Formula, Space group, Functional, Volume [Å³ per atom]
AlTiTaO6, P42nm, r2SCAN meta-GGA, 10.3